Calculated properties

Q: What does HSE06 hybrid DFT give for a (010) slab of titanium dioxide (space group Pnma) (5.7-Å-thick slab)?
A: The theoretical direct band gap is 5.059 eV.
Experimentally, bulk TiO2 (anatase, I41/amd) has a smallest direct gap of 3.5 eV.